First-principles data

With transition-state theory on optB88-vdW//r²SCAN+rVV10, we obtain for TaCl5 adsorbed on a full inhibitor layer of (dimethylamino)trimethylsilane (bound by SiMe3(NMe2) → SiC5H14N* + ½ H2; 2.0 per nm²), less one molecule per cell, on clean Mo(110) (A = 1.54 nm² per cell) (remark: not checked against measurements; with estimated vibrations) a Arrhenius activation energy of molecular desorption (400 °C) of 4.32 eV, a log10 of the rate constant of molecular desorption in s⁻¹ (250 °C) of -24.0, a log10 of the rate constant of molecular desorption in s⁻¹ (400 °C) of -14.7 and a log10 of the rate constant of molecular desorption in s⁻¹ (550 °C) of -8.9.
Calculations on the reaction Hf(OtBu)4 → C16H35HfO4* + H* (by C-H scission; Hf(OtBu)4 = tetrakis(tert-butoxo)hafnium) at a full inhibitor layer of bis(dimethylamino)dimethylsilane (bound by SiMe2(NMe2)2 → SiC6H17N2* + ½ H2; 1.9 per nm²) on clean Ru(0001) (at a gas pressure of 10 Pa, in a 1.57 nm² simulation cell) with transition-state theory on rev-vdW-DF2//r²SCAN+rVV10 (remark: not checked against measurements; the inhibitors move aside, over an unknown barrier; with estimated vibrations) yield a Arrhenius activation energy of the reaction from the adsorbed state (250 °C) of 1.93 eV, a log10 of the rate constant of the reaction from the adsorbed state in s⁻¹ (250 °C) of -7.2, a log10 of the reverse rate constant in s⁻¹ (250 °C) of 1.5 and a log10 of the reaction probability per collision (250 °C) of -21.8.
Calculations on a Zn atom (neighbours O at 1.86, 1.91, 2.02 and 2.24 Å; nearest metal Zn at 2.73 Å; 2.26 Å from the defect) at an O vacancy (charge +1; the missing O was bonded to 2 In and 2 Zn; nearest metals In at 1.8 Å, In at 2.1 Å, Zn at 2.2 Å, Zn at 2.3 Å and Ga at 3.4 Å) in underdense amorphous InGaZnO<sub>4</sub> of density 5.24 g/cm³ with LAK on r²SCAN geometries (remark: not checked against measurements; a learned potential made the glass; the isotropic part lacks core polarization; this form is never the stable one in HSE06) yield an isotropic ⁶⁷Zn hyperfine coupling of -12.1 MHz, a principal ⁶⁷Zn hyperfine value (smallest in size) of -9.6 MHz, a principal ⁶⁷Zn hyperfine value (middle in size) of -11.5 MHz and a principal ⁶⁷Zn hyperfine value (largest in size) of -15.1 MHz.
Calculations on TaN (Fm-3m) (tensile axis ∥ [111], all other σ<sub>ij</sub> = 0) with PBEsol (remark: in r2SCAN the structure is unstable, or nearly so, even before it's strained) yield a true tensile stress (at 30% tensile strain) of 70.3 GPa, a true tensile stress (at 32.5% tensile strain) of 77.4 GPa, a true tensile stress (at 35% tensile strain) of 84.0 GPa, a true tensile stress (at 37.5% tensile strain) of 89.9 GPa, a true tensile stress (at 40% tensile strain) of 94.8 GPa and a true tensile stress (at 42.5% tensile strain) of 98.7 GPa.
Calculations on CsCl-structured RhAl(110) with 1 Ta adatom/cell (100 Å² surface supercell) with LAK + Boltzmann transport (remark: the same calculation in r2SCAN missed its lab check on pure metals; a wider cell would probably scatter more) yield a diffuseness 1 - p of electron scattering (share of drift momentum lost, 0 if specular) of 0.339, an added resistivity times thickness per surface of a thick film (averaged over current directions) of 9.94 μΩ cm nm, an added resistivity times thickness per surface of a thick film (current along [001]) of 12.63 μΩ cm nm, an added resistivity times thickness per surface of a thick film (current along [1-10]) of 7.29 μΩ cm nm, a diffuse-scattering cross-section per defect of 24.1 Å² and a rise in resistivity times thickness over the clean surface's, scaled to one defect per nm² of 7.05 μΩ cm nm.
With LDA, we obtain for a (111) superlattice of perovskite SrTiO3 and LaAlO3 (3 and 1 cation planes in turn, stress-free, space group P1, pseudocubic axes a ≤ b ≤ c) (remark: not checked against measurements) a lattice constant a of 3.817 Å, a lattice constant b of 3.817 Å, a lattice constant c of 3.847 Å, a volume per formula unit of 56.04 Å³, a mean bond angle at the anions that join octahedra of 170.0 degrees and a largest deviation of a cell angle from 90° of 0.1 degrees.
With transition-state theory on ωB97M-V//r²SCAN+rVV10, we obtain for the reaction Ru(chd)(CO)3 → Ru(chd)(CO)2* + CO (Ru(chd)(CO)3 = tricarbonyl(1,3-cyclohexadiene)ruthenium) on amorphous SiO2 with 4.1 OH per nm² (1.45 nm² cell, gas at 10 Pa) (remark: r2SCAN+rVV10 missed its lab check on sticking probabilities; a lower path may exist; one patch of a glass that a learned potential made; the slab has a lower form; with estimated vibrations) a Arrhenius activation energy of the reaction from the adsorbed state (250 °C) of 1.53 eV, a log10 of the rate constant of the reaction from the adsorbed state in s⁻¹ (250 °C) of 0.1, a log10 of the reverse rate constant in s⁻¹ (250 °C) of 11.0 and a log10 of the reaction probability per collision (250 °C) of -10.7.
Calculations on the band of the O-H stretch of hydrogen-bonded OH bonded to two Al (one mode per cell) at the reacting site before the step O-H* + MoF6 → O-MoF5* + HF on hydroxylated α-Al<sub>2</sub>O<sub>3</sub>(0001) surface with 15.3 bridging OH groups per nm² (in-plane cell area of 1.4 nm²) with PBEsol (remark: such values missed their lab check in r2SCAN+rVV10) yield a harmonic wavenumber of 3403 cm-1.
Calculations on a neutral Mg atom interacting with a neutral Tc atom in vacuum (lowest-lying electronic state obtained) with scalar-relativistic r²SCAN yield an energy of the next electron configuration found above the lowest (1 Å apart) of 0.87 eV, an energy of the next electron configuration found above the lowest (1.1 Å apart) of 0.49 eV, an energy of the next electron configuration found above the lowest (1.3 Å apart) of 0.62 eV, an energy of the next electron configuration found above the lowest (1.4 Å apart) of 0.18 eV, an energy of the next electron configuration found above the lowest (1.8 Å apart) of 0.90 eV and an energy of the next electron configuration found above the lowest (2 Å apart) of 0.59 eV.
With PBEsol + defect scattering theory, we obtain for an In<sub>Ir</sub> center in Ir (Fm-3m) a residual resistivity in the dilute limit of 4.06 μΩ cm per at.%.
With r²SCAN on r²SCAN+rVV10 geometries, we obtain for one He atom in Nb<sub>2</sub>O<sub>5</sub> with an amorphous structure (at the bottleneck of one simulation cell, within a ring of 6 Nb and 6 O, centered 1.95 Å from the nearest atom of the unperturbed glass, shortest contact He···O 2.25 Å) (remark: not checked against measurements; a learned potential made the glass) a barrier to permeation (highest point of the easiest path through the glass, relative to the free gas) of 0.58 eV and a barrier to diffusion (highest point of the easiest path through the glass, relative to the lowest site) of 0.58 eV.
Calculations on *AlHBr → *AlH + *Br on Al<sub>3</sub>Ta(110) (Al-terminated) with r²SCAN+rVV10//rev-vdW-DF2 (remark: the same calculation in rev-vdW-DF2 missed its lab check) yield an activation barrier from the adsorbed reactant of 0.60 eV.
Calculations on Pb2BiAuTe2S3 (Pmmn) (r2SCAN structure, axes a < c < b) with PBEsol + Boltzmann transport with a constant mean free path (remark: the same calculation in r2SCAN missed its lab check; without dispersion, so weakly bound layers or chains may lie too far apart; so anisotropic that a polycrystal's value can lie far from the mean; numerically unsure, as it hardly conducts in one direction) yield an ordinary weak-field Hall coefficient at 295 K (negative if electron-like) (field along a) of 3.54 ×10⁻¹⁰ m³/C, an ordinary weak-field Hall coefficient at 295 K (negative if electron-like) (field along b) of 14.8 ×10⁻¹⁰ m³/C, an ordinary weak-field Hall coefficient at 295 K (negative if electron-like) (field along c) of -19.6 ×10⁻¹⁰ m³/C and an ordinary weak-field Hall coefficient at 295 K (negative if electron-like) (averaged over directions) of -0.435 ×10⁻¹⁰ m³/C.
Calculations on interstitial B in a stack of amorphous SiO<sub>2</sub> between Mo(110) electrodes with 1.8 more O per nm² (1.7 Å from the outermost atomic plane of the electrode at interface 1, 8.9×10¹³ cm⁻²) with PBEsol (remark: one site in one model) yield a number of Bader electrons that the electrode gains from the defect of 0.58 and a Bader charge of the B atom of 1.21 e.
With HSE06, we obtain for Cl on O's site in amorphous In-Ga-Zn oxide (In:Ga:Zn = 1:1:2) (at an O site originally bonded to Zn at 1.94 Å, Zn at 2.00 Å, In at 2.12 Å, Ga at 2.14 Å) (remark: a learned potential made the glass; not checked against measurements; one site in one model; includes a lasting rearrangement of the glass) a transition level below conduction band (+1/-1) of -0.62 eV.
With PBEsol, we obtain for an atom of chlorine replacing scandium at the coincidence interface joining the (111) face of Al<sub>3</sub>Sc to the (0001) face of titanium (areal solute density 1/0.87 nm⁻², commensurate 1:4 surface cells, θ = 0°, ε(Ti) = -1.6%, -1.6%) (remark: not checked against measurements; an idealized interface, with no sites tried inside the Ti) a segregation energy from a substitutional site in bulk Al3Sc (negative if bound) (most stable site) of -2.45 eV.
With r²SCAN ΔSCF on r²SCAN+rVV10 geometries, we obtain for a C atom (in C3H9Si; bonded to 3 H and Si; one of 3 alike) of the adsorbed product of the step O-H* + SiMe3(NMe2) → O-SiMe3* + HNMe2 on hydroxylated rutile SnO2(110), with 4.7 terminal OH and 4.7 bridging OH per nm² (coverage 0.78 per nm²) (remark: its lab check passed, but had no case like this; the product may have lower forms) a core-level C 1s binding energy (from the vacuum level of the adsorbate-free surface, calibrated to one measured line) of 288.92 eV.
Calculations on interstitial O in amorphous In-Ga-Zn oxide (In:Ga:Zn = 2:1:1) (at a site where it rests at charge 0 as a peroxide ion, with O bonded to Ga at 1.87 Å, In at 2.22 Å, and O bonded to Zn at 2.12 Å, In at 2.13 Å, In at 2.50 Å, Fermi level at the conduction band minimum, against ½O2) with r2SCAN (remark: a learned potential made the glass; not checked against measurements, and a related check on crystals missed; one site in one model) yield a formation energy (charge 0) of 1.08 eV.
With HSE06, we obtain for a V<sub>Hf</sub> center in m-HfO<sub>2</sub> (total magnetic moment 1 μB for q = -1 and 0 μB for q = -2, metastable configuration at q = -1) (remark: one charge is never the lowest (negative U); the host also self-traps holes; such energies were too low in their lab check) a vertical emission energy if radiative (hole capture at charge -2) of 0.51 eV and a vertical photoionization energy (hole release from charge -1) of 3.65 eV.
Calculations on an O atom (bonded to 3 Ga; to 2 Ga without the defect; 2.49 Å from the defect) at interstitial H (charge -1; as H on metal; nearest metals Ga at 1.6 Å, Ga at 2.3 Å, Ga at 2.6 Å, Ga at 2.7 Å and Ga at 3.1 Å) in amorphous Ga2O3 with HSE06 on r²SCAN geometries (remark: such values missed their lab check; a learned potential made the glass; usually not the lowest form at this charge; includes a lasting rearrangement of the glass; the sign means little, as η is near 1) yield a quadrupole coupling C_Q of ¹⁷O of 5.40 MHz.
With scalar-relativistic ωB97M-V, we obtain for a neutral Ge atom interacting with a neutral As atom in vacuum (head-on impact, CM-frame energies, lowest electronic state obtained) (remark: not checked against measurements) a distance of closest approach (at 1000 eV) of 0.588 Å and a distance of closest approach (at 3000 eV) of 0.4095 Å.
Calculations on an O atom (neighbours Zn at 2.00 Å (which has 4 O), Zn at 2.02 Å (4 O), In at 2.18 Å (5 O), In at 2.25 Å (6 O); 2.7 Å from the defect) at an O vacancy (charge 0; the missing O was bonded to 2 Ga and 1 Zn; nearest metals Ga at 1.4 Å, Ga at 1.7 Å, Zn at 2.0 Å, Zn at 3.0 Å and In at 3.2 Å) in amorphous In-Ga-Zn-O (In:Ga:Zn = 2:1:2) (broadening of 1 eV, energy axis shifted so the ZnO peak matches experiment) with r²SCAN with a full core hole (remark: such values missed their lab check; a learned potential made the glass) yield an onset of the O K-edge absorption (where the cross-section reaches 0.25 Mb) of 531.92 eV, a centroid of the O K-edge absorption (over 528 to 548 eV) of 538.13 eV, a peak energy of the O K-edge absorption (1st of 2 peaks) of 533.5 eV and a peak energy of the O K-edge absorption (2nd of 2 peaks) of 537.9 eV.
Calculations on a Ga atom (neighbours O at 1.81, 1.82 and 1.87 Å; nearest metal Ga at 2.80 Å; 1.83 Å from the defect) with the most spin in its sphere at an O vacancy holding one H (charge 0; as H on metal; the missing O was bonded to 2 Ga and 1 Zn; nearest metals Ga at 1.7 Å, Ga at 1.8 Å, Zn at 2.4 Å, Ga at 2.9 Å and Ga at 3.1 Å) in amorphous Ga-Zn oxide (Ga:Zn = 5:1) with LAK on r²SCAN geometries (remark: a learned potential made the glass; this form is never the stable one in HSE06) yield a net s spin on the atom (in its PAW sphere) of 0.061 electrons, a net p spin on the atom (in its PAW sphere) of 0.102 electrons and a net d spin on the atom (in its PAW sphere) of 0.013 electrons.
Calculations on the B<sub>Si</sub>–C<sub>i</sub> complex in 4H-SiC (4H polytype, charge 0, spin 1/2, on the hexagonal site of Si, about Cs symmetry, nucleus: C with 1 B at 1.58 Å and 3 Si at 1.86 to 1.95 Å, 2.49 Å from the atom with the most spin, mean of 2 alike) with r²SCAN on HSE06 geometries (remark: in a test radical the isotropic part was over 25% off the all-electron value) yield an isotropic ¹³C hyperfine coupling a of 50.4 MHz and an axial ¹³C hyperfine coupling b (A∥ = a + 2b) of 3.44 MHz.
Calculations on intact adsorbed HfCl4 on clean NiSi(010) slab (Miller indices referred to the Pnma cell with b shortest) (surface coverage 0.89 nm⁻²) with r²SCAN on r²SCAN+rVV10 geometries (remark: the thin slab distorts; the surface is metastable, as it has a lower form) yield a work function with the adsorbate of 4.89 eV.
With optB88-vdW//rev-vdW-DF2, we obtain for the reaction CH3NH* → CH3N* + H* on Al/Sc-terminated Al3Sc(111) (remark: not checked against measurements) a reaction energy (each species adsorbed separately) of -0.77 eV.
Calculations on near-interfacial nitrogen vacancy in the SiO<sub>2</sub>/GaN(1-100) system (6.2 Å from interface 2 on the GaN side, site with 4 Ga neighbors) with HSE06 (remark: one site in one model; this method missed its lab check) yield a mass-weighted displacement ΔQ between the charge states (+3/+1) of 7.9 amu^½ Å.
Calculations on a top Ni atom (originally bonded to 5 Cl) carrying 1 NH2 (the surface has 1 Cl fewer) on NiCl<sub>2</sub> surface with (10-14) orientation (surface area of 1.44 nm² per cell) with r²SCAN+rVV10 yield a Bader charge of the Ni atom of 1.12 e, a total Bader charge of the ligands of -0.44 e, an outward displacement of the Ni atom of -0.02 Å, a length of the Ni atom's shortest bond to the surface of 2.33 Å and a number of the Ni atom's remaining bonds to the surface of 4.
With PBE0-D3(BJ), we obtain for gaseous SnCl2(thf) (thf: tetrahydrofuran) a shortest Sn-Cl distance (centre to ligand) of 2.399 Å, a longest Sn-Cl distance (centre to ligand) of 2.421 Å, a Sn-O distance (centre to ligand) of 2.333 Å, an intrinsic atomic orbital charge on the central Sn of 0.75 e and a Bader charge on the central Sn of 1.25 e.
Calculations on the etch step (*Si)SiCl3 + HF(g) + H2O(g) → *SiH + H2O(g) + SiCl3F(g) (HF breaking the last Si-Si back bond, with H2O as the proton's relay) on Si(111) with one H on each top Si atom (surface area of 1.15 nm² per cell) with r²SCAN+rVV10 yield a length of the new Si-H bond in the product of 1.50 Å.
Calculations on Bi-doped, O-deficient tetragonal Hf<sub>0.5</sub>Zr<sub>0.5</sub>O<sub>2</sub> (P42/nmc) with Bi on 12.5% of cation sites and compensating vacancies on 3.12% of O sites (fully relaxed, single Hf<sub>14</sub>Zr<sub>14</sub>Bi<sub>4</sub>O<sub>62</sub> SQS) with r²SCAN+rVV10 (remark: not checked against measurements; the tetragonal cell is distorted, and is tetragonal only on average) yield a shortest edge of the pseudocubic cell of 5.115 Å, a middle edge of the pseudocubic cell of 5.129 Å and a longest edge of the pseudocubic cell of 5.222 Å.
Calculations on a slab model of the tetragonal HfO<sub>2</sub> (101) surface (P42/nmc, free-standing, 6 cation layers) (3.6 × 3.6 × 5.2 Å cell setting, bare surfaces, 2 Hf replaced by Nd in the 2nd cation layer and 1 O removed from the slab per 45 Å² cell) with PBEsol on r²SCAN+rVV10 geometries (remark: not checked against measurements; the doped film is only metastable) yield a solution energy (taking up hexagonal Nd2O3 and giving off monoclinic HfO2) of -0.604 eV per Nd and a change on doping in the vacuum-level step (face near the dopants minus far face) of -1.24 eV.